[r²SCAN] Au₂Sb (P6₃/mmc, #194): lattice constant a = 4.128 Å, lattice constant c = 8.918 Å
[r2SCAN+D3(BJ)] Bi₅SbSe₂Te₇ (P1, #1), P_{Se} center (next to 6 Bi), substitution level 1/4: lattice constant a = 4.272 Å, lattice constant b = 11.39 Å, lattice constant c = 11.50 Å, mean distance from the doped site to its 6 nearest neighbours = 2.977 Å, change in volume per atom = -1.590 %
[r²SCAN] WSi₂C₃ (P3m1, #156), Sn_{C} center (next to 1 Si and 3 W), x_Sn = 8.33%: lattice constant a = 3.114 Å, lattice constant c = 8.602 Å, mean distance from the doped site to its 4 nearest neighbours = 2.573 Å, change in volume per atom = 7.497 %
[r²SCAN] FeB4O7 (Cmcm), Al substituting for Fe, 1 in 4: lattice constant a = 10.85 Å, lattice constant b = 6.455 Å, lattice constant c = 5.179 Å, mean distance from the doped site to its 5 nearest neighbours = 1.939 Å, change in volume per atom = -1.483 %
[r²SCAN] Ti₃CN₂ (P4/nmm, #129): lattice constant a = 3.013 Å, lattice constant c = 12.81 Å
[r²SCAN] Zn₂Cd₂S₃Se (R3m, #160), Au_{Cd} center (site 1 of 4), substitution level 1/12: lattice constant a = 3.979 Å, lattice constant c = 80.30 Å, mean distance from the doped site to its 4 nearest neighbours = 2.482 Å, change in volume per atom = -0.904 %
[r²SCAN] Ti6BP2 (P-62m): lattice constant a = 6.565 Å, lattice constant c = 3.367 Å
[r²SCAN] CoIr₂Sc (C2/m, #12): lattice constant a = 5.621 Å, lattice constant b = 5.620 Å, lattice constant c = 3.700 Å, density = 13.87 g/cm³, mean distance to the nearest neighbour = 2.715 Å, mean distance from Sc to its 12 nearest neighbours = 2.747 Å